According to r2SCAN+SOC, monoclinic MgNaRbO2 (C2/c, monoclinic) has a valence-band spin splitting of 0.00 meV, a valence-band spin-splitting coefficient α of 0.00 eV Å, a spin splitting Δ_CB of 0.00 meV and a CB spin-splitting coefficient α of 0.00 eV Å.

According to r2SCAN+SOC, monoclinic Cs4Y2O6 (C2/m, monoclinic) has a valence-band spin splitting of 0.00 meV, a valence-band spin-splitting coefficient α of 0.00 eV Å, a spin splitting Δ_CB of 0.00 meV and a CB spin-splitting coefficient α of 0.00 eV Å.

According to r2SCAN+SOC, C8H24AsInSi2 (P-1) has a valence-band spin splitting of 0.00 meV, a valence-band spin-splitting coefficient α of 0.00 eV Å, a spin splitting Δ_CB of 0.00 meV and a CB spin-splitting coefficient α of 0.00 eV Å.

At the r2SCAN+SOC level, monoclinic Pb2LiBrCl4 (C2/m, monoclinic) shows a valence-band spin splitting of 0.00 meV, a valence-band spin-splitting coefficient α of 0.00 eV Å, a spin splitting Δ_CB of 0.00 meV and a CB spin-splitting coefficient α of 0.00 eV Å.

At the r2SCAN+SOC level, monoclinic C16H10Cl2N2O4 (P21/c, monoclinic) shows a valence-band spin splitting of 0.00 meV, a valence-band spin-splitting coefficient α of 0.00 eV Å, a spin splitting Δ_CB of 0.00 meV and a CB spin-splitting coefficient α of 0.00 eV Å.

According to r2SCAN+SOC, beta-GaSe (P63/mmc) has a valence-band spin splitting of 0.00 meV, a valence-band spin-splitting coefficient α of 0.00 eV Å, a spin splitting Δ_CB of 0.00 meV and a CB spin-splitting coefficient α of 0.00 eV Å.

At the r2SCAN+SOC level, CsPaH2Cl8 (P-1) shows a valence-band spin splitting of 0.00 meV, a valence-band spin-splitting coefficient α of 0.00 eV Å, a spin splitting Δ_CB of 0.00 meV and a CB spin-splitting coefficient α of 0.00 eV Å.

According to r2SCAN+SOC, Cs2CaP4O12 (I-4) has a valence-band spin splitting of 5 meV and a spin splitting Δ_CB of 0.00 meV.

At the r2SCAN+SOC level, monoclinic CdP4 (P21/c, monoclinic) shows a valence-band spin splitting of 0.00 meV, a valence-band spin-splitting coefficient α of 0.00 eV Å, a spin splitting Δ_CB of 0.00 meV and a CB spin-splitting coefficient α of 0.00 eV Å.

At the r2SCAN+SOC level, monoclinic LaNaKCl5 (C2/c, monoclinic) shows a valence-band spin splitting of 0.00 meV, a valence-band spin-splitting coefficient α of 0.00 eV Å, a spin splitting Δ_CB of 0.00 meV and a CB spin-splitting coefficient α of 0.00 eV Å.

According to r2SCAN+SOC, monoclinic ReLi3H8 (Cm, monoclinic) has a valence-band spin splitting of 23 meV, a valence-band spin-splitting coefficient α of 0.08 eV Å and a spin splitting Δ_CB of 150 meV.

At the r2SCAN+SOC level, orthorhombic C3H3Cu3I3N3 (Pnma, orthorhombic) shows a valence-band spin splitting of 0.00 meV, a valence-band spin-splitting coefficient α of 0.00 eV Å, a spin splitting Δ_CB of 0.00 meV and a CB spin-splitting coefficient α of 0.00 eV Å.

According to r2SCAN+SOC, rhombohedral Fr2HfB2O6 (R-3m, rhombohedral) has a valence-band spin splitting of 0.00 meV, a valence-band spin-splitting coefficient α of 0.00 eV Å, a spin splitting Δ_CB of 0.00 meV and a CB spin-splitting coefficient α of 0.00 eV Å.

According to r2SCAN+SOC, monoclinic CdRbCsBr4 (P21/m, monoclinic) has a valence-band spin splitting of 0.00 meV, a valence-band spin-splitting coefficient α of 0.00 eV Å, a spin splitting Δ_CB of 0.00 meV and a CB spin-splitting coefficient α of 0.00 eV Å.

At the r2SCAN+SOC level, monoclinic P4N4F8 (P21/c, monoclinic) shows a valence-band spin splitting of 0.00 meV, a valence-band spin-splitting coefficient α of 0.00 eV Å, a spin splitting Δ_CB of 0.00 meV and a CB spin-splitting coefficient α of 0.00 eV Å.

At the r2SCAN+SOC level, monoclinic GaCeKS4 (P21/m, monoclinic) shows a valence-band spin splitting of 0.00 meV, a valence-band spin-splitting coefficient α of 0.00 eV Å, a spin splitting Δ_CB of 0.00 meV and a CB spin-splitting coefficient α of 0.00 eV Å.

At the r2SCAN+SOC level, tetragonal Nb2BaLiO6F (I-4m2, tetragonal) shows a valence-band spin splitting of 0.00 meV and a spin splitting Δ_CB of 0.00 meV.

According to r2SCAN+SOC, trigonal LaLiCs2I6 (P-3m1, trigonal) has a valence-band spin splitting of 0.00 meV, a valence-band spin-splitting coefficient α of 0.00 eV Å, a spin splitting Δ_CB of 0.00 meV and a CB spin-splitting coefficient α of 0.00 eV Å.

According to r2SCAN+SOC, B2O3-I has a valence-band spin splitting of 7 meV and a spin splitting Δ_CB of 0.00 meV.

According to r2SCAN+SOC, trigonal Ba2PoI2 (P-3m1, trigonal) has a valence-band spin splitting of 0.00 meV, a valence-band spin-splitting coefficient α of 0.00 eV Å, a spin splitting Δ_CB of 0.00 meV and a CB spin-splitting coefficient α of 0.00 eV Å.

According to r2SCAN+SOC, triclinic In2F3 (P-1, triclinic) has a valence-band spin splitting of 0.00 meV, a valence-band spin-splitting coefficient α of 0.00 eV Å, a spin splitting Δ_CB of 0.00 meV and a CB spin-splitting coefficient α of 0.00 eV Å.

At the r2SCAN+SOC level, orthorhombic ZrCuNaSe3 (Pnma, orthorhombic) shows a valence-band spin splitting of 0.00 meV, a valence-band spin-splitting coefficient α of 0.00 eV Å, a spin splitting Δ_CB of 0.00 meV and a CB spin-splitting coefficient α of 0.00 eV Å.

According to r2SCAN+SOC, cubic H6O2KAlF6 (Pa-3, cubic) has a valence-band spin splitting of 0.00 meV, a valence-band spin-splitting coefficient α of 0.00 eV Å, a spin splitting Δ_CB of 0.00 meV and a CB spin-splitting coefficient α of 0.00 eV Å.

At the r2SCAN+SOC level, monoclinic RbH2PO3 (P21/c, monoclinic) shows a valence-band spin splitting of 0.00 meV, a valence-band spin-splitting coefficient α of 0.00 eV Å, a spin splitting Δ_CB of 0.00 meV and a CB spin-splitting coefficient α of 0.00 eV Å.